Q: What does r²SCAN give for B on Al's site in AlSb (space group F-43m) (neutral)?
A: The displacement of B from the lattice site is 0.01 Å.